First-principles data

According to DFT-LDA, CaSeS (space group Cmcm) has an E_form of -1.4 eV atom⁻¹. At the RPA@r2SCAN level, HgN2 (space group C2/m) shows an E_form of 0.1 eV atom⁻¹. According to DFT (PBEsol), Ti7TaC4 (space group R3m) has an E_form of -0.7 eV atom⁻¹. According to DFT (r2SCAN), In4Ga3N2As5 (space group R3m) has an E_form of 0.0 eV atom⁻¹. At the DFT-LDA level, Ag5In (space group P4/mmm) (remark: doubtful: it includes the strain energy of another functional's geometry) shows an E_form of 0.0 eV atom⁻¹. At the MACE-MPA-0 (machine-learned potential) level, Sr2IrCuN2 (space group Pmmm) shows an E_form of -0.5 eV atom⁻¹. According to PBEsol+D3(BJ), MgZnSn2As4 (space group Pc) has an E_form of -0.1 eV atom⁻¹. According to DFT (PBEsol), W2MoSi6 (space group Fmmm) has an E_form of -0.5 eV atom⁻¹. At the MACE-MPA-0 (machine-learned potential) level, Ba3MgO4 (space group Pm-3m) shows an E_form of -2.3 eV atom⁻¹. According to r2SCAN+SOC, Sn2Pb2S3Se (space group Pmmm) has an E_form of -0.5 eV atom⁻¹. At the hybrid DFT (HSE06) level, Mo2SSeTe2 (space group R3m) (remark: doubtful: it includes the strain energy of another functional's geometry) shows an E_form of -0.5 eV atom⁻¹. At the SevenNet-0+D3(BJ) (machine-learned potential) level, RbK4AgSb2 (space group R-3m) shows an E_form of -0.4 eV atom⁻¹. At the DFT (PBEsol) level, HfZrZnN (space group C2/m) shows an E_form of -1.1 eV atom⁻¹. At the r2SCAN+rVV10 level, SrPdGe3 (space group I4mm) shows an E_form of -0.6 eV atom⁻¹. At the hybrid DFT (HSE06) level, Mn5Al3 (space group Im-3m) shows an E_form of -0.1 eV atom⁻¹. According to DFT (PBEsol), CrC2 (space group P6422) has an E_form of 1.1 eV atom⁻¹. At the hybrid DFT (HSE06) level, Hf3MoN (space group Pm-3m) (remark: doubtful: it includes the strain energy of another functional's geometry) shows an E_form of -0.7 eV atom⁻¹. At the DFT (PBEsol) level, SrGeF (space group R-3m) shows an E_form of -2.2 eV atom⁻¹. According to DFT (PBEsol), VNi (space group P4/mmm) has an E_form of -0.2 eV atom⁻¹. According to rev-vdW-DF2, Mg3Cd2ZnTe6 (space group P-4m2) (remark: doubtful: it includes the strain energy of another functional's geometry) has an E_form of -0.6 eV atom⁻¹. At the DFT (PBEsol) level, MgCuInS3 (space group Cm) shows an E_form of -0.8 eV atom⁻¹. According to r2SCAN+D3(BJ)-ATM, Lu4N2O3 (space group C2/m) (remark: doubtful: it includes the strain energy of another functional's geometry) has an E_form of -2.9 eV atom⁻¹. According to PET-OMat-S (machine-learned potential), Ga2SSe2 (space group Imm2) has an E_form of -0.6 eV atom⁻¹. According to DFT (r2SCAN), SrMgCdH6 (space group P312) has an E_form of -0.2 eV atom⁻¹. At the hybrid DFT (HSE06) level, ThCdNAs (space group R-3m) shows an E_form of -1.2 eV atom⁻¹. At the r2SCAN+D4 level, Ga2BiPO8 (space group Cmmm) shows an E_form of -1.7 eV atom⁻¹. According to DFT (PBEsol), NaTaF6 (space group P42/mcm) has an E_form of -3.2 eV atom⁻¹. According to DFT (r2SCAN), NaAsS2 (space group C2/c) has an E_form of -0.7 eV atom⁻¹. At the hybrid DFT (HSE06) level, Li2ScGaSe4 (space group I-4) (remark: doubtful: it includes the strain energy of another functional's geometry) shows an E_form of -1.3 eV atom⁻¹. At the DFT (r2SCAN) level, SrZnCl4 (space group I41/a) shows an E_form of -2.1 eV atom⁻¹. At the GAM level, LiHg2TlTe2Se2 (space group C2) shows an E_form of -0.2 eV atom⁻¹. According to WC, In3Al2N5 (space group Imm2) (remark: doubtful: it includes the strain energy of another functional's geometry) has an E_form of -0.7 eV atom⁻¹.